InAlPSb (R3m) by LDA -> a 4.187 Å, unit-cell parameter c 20.92 Å, ρ 4.620 g cm⁻³, ⟨dNN⟩ 2.538 Å, minimum distance from Al to its nearest neighbors 2.494 Å, d_max from Al to its first coordination shell 2.637 Å
HfTaCSi (R3m) by GGA-PBEsol (remark: doubtful: it includes the strain energy of another functional's geometry) -> enthalpy of formation -0.60 eV atom⁻¹